Simulation summary

At the DFT (PBEsol) level, SrGaSiH [P3m1] (-1.2% biaxial strain in the (10-10) plane) shows a strain energy E_s of 2.298 meV per atom and a ⟨σ_∥⟩ (tension positive) of -1.442 GPa. According to PET-OMat-S (machine-learned potential), rhombohedral Al2In3P2Sb3 [R3m] (+2.4% uniaxial strain along [1-100], other dimensions held) has a strain energy E_s of 4.476 meV per atom and a uniaxial normal stress (compression negative) of 1.940 GPa.